Calculated properties

Within LAK on r2SCAN geometries, 4H-SiC (P63mc) with In on 0.781% of the Si sites (3.8×10²⁰ cm⁻³) (periodic array of neutral dopants, site beside 4 C (hexagonal), at the undoped r2SCAN lattice, site symmetry 3m, no spin-orbit coupling) (remark: not checked against measurements; another form is close in energy, and other methods may prefer it; its carriers are neither clearly free nor bound; the valence band edge is ill-defined) is found to have a shift on doping of the lowest level into which the valence band edge splits (majority spin) of -0.099 eV, a spectral weight of the lowest level into which the valence band edge splits (majority spin) of 36 %, a shift on doping of the second-lowest level into which the valence band edge splits (majority spin) of 0.094 eV and a spectral weight of the second-lowest level into which the valence band edge splits (majority spin) of 59 %.
Within TASK on r2SCAN geometries, heavily doped SiGe (F-43m) with 1.56% substitution of Si by Zn ([Zn] = 3.7×10²⁰ cm⁻³) (ordered alloy, periodic array of neutral dopants, at the undoped r2SCAN lattice, no spin-orbit coupling) (remark: not checked against measurements) is found to have a shift on doping of the lowest level into which the valence band edge splits of -0.412 eV, a spectral weight of the lowest level into which the valence band edge splits of 21 %, a shift on doping of the second-lowest level into which the valence band edge splits of 0.203 eV and a spectral weight of the second-lowest level into which the valence band edge splits of 78 %.